Simulation summary

Fe2Co6NiSi3 in P-3m1, Ge substituting for Si (14-fold site), 11.1% Ge by DFT-PBEsol => DOS within ~0.4 eV of EF 0.864 states/eV per atom, spin polarization around the Fermi energy -43.28 %, total spin moment ms of the cell 36.74 Bohr magnetons, maximum spin magnetic moment on a single atom 2.730 Bohr magnetons
trigonal Hf₂ZrCN₂ in P3m1, No. 156, neutral N vacancy (next to 6 Hf), 24-atom cell by DFT-PBEsol => DOS within ~0.4 eV of EF 0.280 states/eV per atom
B2 AlPd, neutral Pd vacancy, 32-atom cell by AM05 => DOS within ~0.4 eV of EF 0.326 states/eV per atom
Nb₂GaC MAX phase, P atom occupying a C lattice site, 1 in 8 by DFT (LDA) => DOS within ~0.4 eV of EF 0.467 states/eV per atom
inverse perovskite Ti₃InC, Mg atom occupying an In lattice site, 25% Mg by WC => DOS within ~0.4 eV of EF 0.670 states/eV per atom
PdTe2 in P-3m1, neutral H interstitial, 27-atom cell by DFT-PBEsol => DOS within ~0.4 eV of EF 0.440 states/eV per atom
TaWO4 in Cmmm, Cl substituting for O (next to 1 Ta and 2 W), 12.5% Cl by DFT-PBEsol (remark: doubtful: the cells may differ in a second way, such as a distortion that only some of them made, so their differences needn't come from the stated change) => DOS within ~0.4 eV of EF 0.338 states/eV per atom
orthorhombic intermetallic IrCoCu₂Al₄ in Cmm2, No. 35, neutral Al vacancy (site 2 of 3), 32-atom cell by DFT-PBEsol => DOS within ~0.4 eV of EF 0.267 states/eV per atom
monoclinic tin platinum selenide SnPtSe₄ in P2/m, No. 10 by DFT (LDA) => DOS within ~0.4 eV of EF 0.146 states/eV per atom
trigonal Hf₂ZrSe₅Te in P3m1, No. 156 by rev-vdW-DF2 => DOS within ~0.4 eV of EF 0.141 states/eV per atom
trigonal Ge₂SbGaTe₅ in P3m1, No. 156, Br atom occupying a Te lattice site (next to 6 Ge), 20% Br by rSCAN (remark: doubtful: the average over energy may be far from the value at the Fermi level itself, and can even change the other way) => DOS within ~0.4 eV of EF 0.218 states/eV per atom
hexagonal TaNb₂CN₂ in P6̄m2, No. 187, Mo atom occupying a Nb lattice site, 1 in 8 by DFT-PBEsol => DOS within ~0.4 eV of EF 0.338 states/eV per atom
Ru2CoNi in Pmmm, Fe substituting for Ru, 12.5% Fe by DFT-r2SCAN => DOS within ~0.4 eV of EF 1.131 states/eV per atom, spin polarization around the Fermi energy -4.38 %, total spin moment ms of the cell 12.67 Bohr magnetons, maximum spin magnetic moment on a single atom 3.115 Bohr magnetons
Mn3Co2Ni7 in P2/m, neutral Ni vacancy (site 2 of 5), 24-atom cell by DFT-PBEsol => DOS within ~0.4 eV of EF 1.377 states/eV per atom, spin polarization around the Fermi energy 15.30 %, total spin moment ms of the cell 26.58 Bohr magnetons, maximum spin magnetic moment on a single atom 2.807 Bohr magnetons
tetragonal intermetallic ZrV₂ in I4₁/amd, No. 141, Ti atom occupying a Zr lattice site, under -1.2% of biaxial strain in the (001) plane, 1 in 8 by BLYP => DOS within ~0.4 eV of EF 1.671 states/eV per atom
spinel GeFe₂O₄, neutral O vacancy, 28-atom cell by DFT-PBEsol => DOS within ~0.4 eV of EF 0.360 states/eV per atom, spin polarization around the Fermi energy -93.04 %, total spin moment ms of the cell 32 Bohr magnetons, maximum spin magnetic moment on a single atom 3.644 Bohr magnetons
orthorhombic gold beryllium antimonide AuBeSb in Cmc2₁, No. 36, neutral Au antisite on the Sb site, 24-atom cell by revPBE => DOS within ~0.4 eV of EF 0.188 states/eV per atom
B1 ZrN by revPBE => DOS within ~0.4 eV of EF 0.341 states/eV per atom
trigonal ZrSnS₂Te₂ in P3m1, No. 156, neutral Zr vacancy, 24-atom cell by PBE+D3(BJ) (remark: doubtful: the cell, or its vacuum, may be too small for this result) => DOS within ~0.4 eV of EF 0.364 states/eV per atom
monoclinic intermetallic BaSrGa₈ in C2/m, No. 12 by PBE+D3(BJ) => DOS within ~0.4 eV of EF 0.280 states/eV per atom
tetragonal niobium chromium nitride NbCrN in P4/nmm, No. 129, under -1.2% of biaxial strain in the (001) plane by DFT (LDA) => DOS within ~0.4 eV of EF 0.371 states/eV per atom
tetragonal PbCaTiRuO₆ in I4̄, No. 82 by DFT (LDA) => DOS within ~0.4 eV of EF 0.535 states/eV per atom, maximum spin magnetic moment on a single atom 0.001 Bohr magnetons
B1 InN, neutral In antisite on the N site, 32-atom cell by DFT-PBE (remark: doubtful) => DOS within ~0.4 eV of EF 0.224 states/eV per atom
trigonal intermetallic NiCuAl in P3m1, No. 156, neutral Al antisite on the Ni site, 27-atom cell by WC => DOS within ~0.4 eV of EF 0.533 states/eV per atom
Zr3Cu4Si2 in P-62m by DFT-PBEsol => DOS within ~0.4 eV of EF 0.398 states/eV per atom
monoclinic YCI in C2/m, No. 12, Sc atom occupying an Y lattice site, 25% Sc by SCAN => DOS within ~0.4 eV of EF 0.256 states/eV per atom
trigonal tungsten molybdenum nitride WMoN₂ in P3m1, No. 156 by PBE+rVV10L => DOS within ~0.4 eV of EF 0.690 states/eV per atom
Zr6CN3 in R3, O substituting for N (site 1 of 3), 1 in 9 by DFT (LDA) => DOS within ~0.4 eV of EF 0.513 states/eV per atom
monteponite (CdO) by DFT-PBEsol => DOS within ~0.4 eV of EF 0.048 states/eV per atom
monoclinic zirconium molybdenum tungsten nitride Zr₂Mo₃WN₆ in Cm, No. 8 by BLYP => DOS within ~0.4 eV of EF 0.311 states/eV per atom
MnSb in P63/mmc by DFT-PBEsol => DOS within ~0.4 eV of EF 0.812 states/eV per atom, spin polarization around the Fermi energy -29.21 %, maximum spin magnetic moment on a single atom 2.904 Bohr magnetons; vs experiment: ordered moment 3.3 μB (NiAs type, powder, for Mn, 293 K, magnetic form factor extrapolated to zero scattering vector, neutron diffraction)
marcasite FeTe₂ in Pnnm, No. 58 by DFT-PBEsol => DOS within ~0.4 eV of EF 0.380 states/eV per atom